First-principles data

[ωB97M-V//ωB97X-D3(BJ)] gas-phase ion-pair formation e⁻ + AlMe(OH) → Al(OH)⁺ + CH3⁻ + e⁻ (remark: not checked against measurements): thermodynamic threshold energy at 0 K = 10.28 eV
[B2GP-PLYP-D3(BJ)//ωB97X-D3(BJ)] gas-phase dissociative electron attachment e⁻ + GaH3(NHMe2) → GaH3⁻ + HNMe2 (remark: not checked against measurements): thermodynamic threshold energy at 0 K = 0.87 eV
[r²SCAN-D4//ωB97X-D3(BJ)] fragmentation of gaseous TiF2(OH) into TiF2 and OH⁻ upon electron capture (remark: not checked against measurements): thermodynamic threshold energy at 0 K = 3.58 eV
[r²SCAN-D4//ωB97X-D3(BJ)] ion-pair process e⁻ + W(CO)4(PF3) → [W(CO)3(PF3)]⁻ + [CO]⁺ + e⁻ (gas phase) (remark: not checked against measurements): thermodynamic threshold energy at 0 K = 13.70 eV
[r²SCAN-D4//ωB97X-D3(BJ)] gas-phase dissociative ionization e⁻ + Ir(CO)(CNMe) → Ir(CO) + CNMe⁺ + 2 e⁻, CNMe: methyl isocyanide (remark: not checked against measurements): thermodynamic threshold energy at 0 K = 13.57 eV
[r²SCAN-D4//ωB97X-D3(BJ)] H⁻ + WO2⁺ ion-pair channel of gas-phase WO2H under electron impact (remark: not checked against measurements): thermodynamic threshold energy at 0 K = 11.35 eV
[ωB97M-V//ωB97X-D3(BJ)] gas-phase dissociative ionization e⁻ + SiMeF → SiF + CH3⁺ + 2 e⁻ (remark: not checked against measurements): thermodynamic threshold energy at 0 K = 13.02 eV
[r²SCAN-D4//ωB97X-D3(BJ)] gas-phase dissociative ionization e⁻ + nPr → C2H4⁺ + CH3 + 2 e⁻, parent molecule: propyl radical (remark: not checked against measurements): thermodynamic threshold energy at 0 K = 11.24 eV
[r²SCAN-D4//ωB97X-D3(BJ)] the gas-phase dissociative ionization e⁻ + Hf(MeCp)(NMe2) → Hf(MeCp) + NMe2⁺ + 2 e⁻ (remark: not checked against measurements; a ground state's spin is unsure; the ion is taken intact, though it has a lower isomer): thermodynamic threshold energy at 0 K = 12.36 eV
[ωB97M-V//ωB97X-D3(BJ)] gas-phase dissociative ionization e⁻ + SiMe(NCO) → Si(NCO)⁺ + CH3 + 2 e⁻ (remark: not checked against measurements): thermodynamic threshold energy at 0 K = 9.91 eV
[PBE0-D3(BJ)//ωB97X-D3(BJ)] gas-phase dissociative electron attachment e⁻ + HfCl2(OtBu) → HfCl(OtBu) + Cl⁻ (remark: not checked against measurements; the spin-orbit correction may lower a closed shell slightly too much): thermodynamic threshold energy at 0 K = 1.75 eV
[ωB97M-V//ωB97X-D3(BJ)] the gas-phase dissociative ionization e⁻ + ReO(NMe2) → ReO⁺ + NMe2 + 2 e⁻ (remark: not checked against measurements; a ground state's spin is unsure): thermodynamic threshold energy at 0 K = 12.50 eV
[CCSD(T)//ωB97X-D3(BJ)] dissociative ionization of gaseous CFCl2 into CCl2 + F⁺ + 2 e⁻ by electron impact (remark: not checked against measurements): thermodynamic threshold energy at 0 K = 21.40 eV
[B2GP-PLYP-D3(BJ)//ωB97X-D3(BJ)] process WH2Cl(g) + e⁻ → WH2⁺(g, rearranged) + Cl(g) + 2e⁻ (remark: not checked against measurements): thermodynamic threshold energy at 0 K = 12.79 eV
[r²SCAN-D4//ωB97X-D3(BJ)] dissociative ionization of gaseous MoI2 into MoI + I⁺ + 2 e⁻ by electron impact (remark: not checked against measurements; includes a large, rough spin-orbit shift): thermodynamic threshold energy at 0 K = 13.00 eV
[ωB97M-V//ωB97X-D3(BJ)] gas-phase ion-pair formation e⁻ + SiCpMe → SiCp⁺ + CH3⁻ + e⁻ (remark: not checked against measurements): thermodynamic threshold energy at 0 K = 7.74 eV
[r²SCAN-D4//ωB97X-D3(BJ)] gas-phase ion-pair formation e⁻ + Fe(chd)(CO)2 → Fe(chd)(CO)⁻ + CO⁺ + e⁻, chd: 1,3-cyclohexadiene (remark: not checked against measurements; the double hybrid and the other functionals disagree; a ground state's spin is unsure): thermodynamic threshold energy at 0 K = 14.67 eV
[PBE0-D3(BJ)//ωB97X-D3(BJ)] gas-phase negative ion formation via e⁻ + BH2Br → BH2⁻ + Br (remark: not checked against measurements; a ground state's spin is unsure): thermodynamic threshold energy at 0 K = 4.14 eV
[ωB97M-V//ωB97X-D3(BJ)] the gas-phase dissociative ionization e⁻ + PO2 → PO + O⁺ + 2 e⁻ (remark: not checked against measurements): thermodynamic threshold energy at 0 K = 18.90 eV
[PBE0-D3(BJ)//ωB97X-D3(BJ)] dissociative (e,2e) ionization of gas-phase Sn(SiH3)2 to SiH3⁺ and neutral Sn(SiH3) (remark: not checked against measurements): thermodynamic threshold energy at 0 K = 10.42 eV
[ωB97M-V//ωB97X-D3(BJ)] gas-phase ion-pair formation e⁻ + SiH2MeCl → SiHMeCl⁺ + H⁻ + e⁻ (remark: not checked against measurements): thermodynamic threshold energy at 0 K = 10.30 eV
[B2GP-PLYP-D3(BJ)//ωB97X-D3(BJ)] the gas-phase dissociative electron attachment e⁻ + C5Me5 → C9H12⁻ (SMILES CC1=C(C)C(C)=C(C)[C]1) + CH3, parent molecule: pentamethylcyclopentadienyl radical (remark: not checked against measurements): thermodynamic threshold energy at 0 K = 3.06 eV
[PBE0-D3(BJ)//ωB97X-D3(BJ)] gas-phase ion-pair formation e⁻ + AsHPh → AsPh⁺ + H⁻ + e⁻ (remark: not checked against measurements): thermodynamic threshold energy at 0 K = 9.96 eV
[r²SCAN-D4//ωB97X-D3(BJ)] EI fragmentation of gaseous Si(OSiH3) to Si⁺ (Si(OSiH3) + e⁻ → Si⁺ + SiH3O + 2e⁻) (remark: not checked against measurements): thermodynamic threshold energy at 0 K = 13.33 eV